DFT results

| Crystal | Symmetry | Case | Functional | εzz (z normal to the (0001) plane) [%] |
|---|---|---|---|---|
| RbYS2 | R-3m | -0.8% biaxial strain in the (0001) plane | DFT (PBEsol) | 0.501 |
| BN | P-6m2 | -1.5% biaxial strain in the (0001) plane | rev-vdW-DF2 | -0.084 |
| δ′-niobium nitride | - | (0001) biaxial strain, ε = -1% | DFT (PBEsol) | 0.529 |
| Zn₂STe | P3m1, trigonal | (0001) biaxial strain, ε = -1% | DFT (PBEsol) | 0.595 |
| wurtzite zinc sulfide | P6₃mc, hexagonal | (0001) biaxial strain, ε = +2% | DFT (PBEsol) | -1.215 |
| GeC | R-3m | -1.2% biaxial strain in the (0001) plane | DFT (PBEsol) | 0.217 |
| zinc oxide (ZnO) | - | (0001) biaxial strain, ε = +2% | DFT (PBEsol) | -2.140 |
| AlB2-type yttrium diboride | - | (0001) biaxial strain, ε = -3.6% | DFT (PBEsol) | 1.980 |
| hexagonal sodium antimonide | P6₃/mmc, hexagonal | (0001) biaxial strain, ε = -1% | r2SCAN meta-GGA | 0.099 |
| AlBN₂ | R3m, rhombohedral | (0001) biaxial strain, ε = +1.5% | DFT (PBEsol) | -0.419 |
| InBPSb | R3m, rhombohedral | (0001) biaxial strain, ε = +1.5% | DFT (PBEsol) | -0.585 |
| 2H-silicon carbide | - | (0001) biaxial strain, ε = +3% | DFT (PBEsol) | -0.586 |
| brucite MgH₂O₂ | - | (0001) biaxial strain, ε = +1% | PBE+D3(BJ) | -0.367 |
| layered RhLiO₂ | R-3m, rhombohedral | (0001) biaxial strain, ε = -2% | DFT (PBEsol) | 1.942 |
| Zr2N2S | P-3m1 | +3% biaxial strain in the (0001) plane | DFT (PBEsol) | -2.326 |
| rhombohedral perovskite lanthanum aluminate | - | (0001) biaxial strain, ε = +1% | DFT (PBEsol) | -0.475 |
| PdTe2 | P-3m1 | +2.4% biaxial strain in the (0001) plane | DFT (PBEsol) | -2.856 |
| GaInN₂ | P3m1, trigonal | (0001) biaxial strain, ε = +2.4% | DFT (PBEsol) | -1.472 |
| BaMg2Sb2 | P-3m1 | +1.6% biaxial strain in the (0001) plane | DFT (PBEsol) | -1.084 |
| HgSrO₂ | R-3m, rhombohedral | (0001) biaxial strain, ε = +1.5% | r2SCAN meta-GGA | -0.773 |
| hexagonal lanthanum oxide | - | (0001) biaxial strain, ε = +2.4% | DFT (PBEsol) | -3.147 |
| ZnBeS₂ | P3m1, trigonal | (0001) biaxial strain, ε = +1.5% | DFT (PBEsol) | -0.712 |
| lead metaantimonate (PbSb₂O₆) | P-31m, trigonal | (0001) biaxial strain, ε = +2% | DFT (PBEsol) | -2.312 |
| Al₃Cu₂ | P-3m1, trigonal | (0001) biaxial strain, ε = +2% | DFT (PBEsol) | -0.774 |
| GaBP₂ | R3m, rhombohedral | (0001) biaxial strain, ε = +2% | PBE+D3(BJ) | -0.645 |
| AlTi₂N | P6₃/mmc, hexagonal | (0001) biaxial strain, ε = +1.2% | DFT (PBEsol) | -0.754 |
| GaBAsSb | R3m, rhombohedral | (0001) biaxial strain, ε = +2.4% | DFT (PBEsol) | -0.754 |
| hcp yttrium | - | (0001) biaxial strain, ε = +1.5% | DFT (PBEsol) | -0.855 |
| boron subphosphide (B₆P) | R-3m, rhombohedral | (0001) biaxial strain, ε = -1.2% | DFT (PBEsol) | 0.481 |
| AlGaO₃ | R3m, rhombohedral | (0001) biaxial strain, ε = -1% | PBE+D3(BJ) | 2.077 |
| SiSn | P-6m2, hexagonal | (0001) biaxial strain, ε = -1.6% | r2SCAN meta-GGA | 0.524 |
| NaNCO | R3m, rhombohedral | (0001) biaxial strain, ε = -1.5% | r2SCAN meta-GGA | 0.695 |